Simulation summary

According to DFT-LDA, a sheet of gallium selenide (GaSe) has an electron affinity of 4.05 eV.
According to DFT (r2SCAN), a Ge substitutional on Te in sphalerite zinc telluride (sublattice concentration 1/16) has a lattice constant a of 6.081 Å, a mean distance from the doped site to its 4 nearest neighbours of 2.427 Å and a change in volume per atom of -1.597 %.
According to mBEEF, a Sb substitutional on Si (site 2 of 5) in ordered W0.6Mo0.4Si2 in I4/mmm, #139 (10% Sb doping) has a density of states within about 0.4 eV of the Fermi level of 0.207 states/eV per atom.
At the r2SCAN+D4 level, a (0 0 1) slab of lanthanum orthoantimonate (LaSbO4) in C2/c, #15 (4.1 Å thick layer) shows an ionization energy of 5.65 eV.
At the DFT (r2SCAN) level, KO4Rb2Tc in I-4, #82 shows a mean electron mass of 1.74 m_e.
At the DFT-LDA level, the (0 0 1) AlGa2InS6 surface in C2/c, #15 (6.2 Å thick layer) shows an ionization energy of 6.38 eV.
At the DFT (PBEsol) level, a neutral B interstitial in Hf5Te8 in C2/m (26-atom cell) shows a density of states within about 0.4 eV of the Fermi level of 0.455 states/eV per atom.
According to TASK, a S substitutional on Te (site 4 of 4) in Ga3In5Se4Te4 in Pm, #6 (sublattice concentration 1/8) (remark: doubtful) has a computed widest gap near the Fermi level of 1.250 eV.